{"compound": "Zn2HgSe2Te", "space_group": "Cm", "method": "GW (G0W0@r2SCAN)", "calculated smallest direct gap [eV]": 1.326}
{"compound": "BaPbGe₂O₆", "space_group": "Fm-3m", "method": "M06-2X", "calculated smallest direct gap [eV]": 5.638}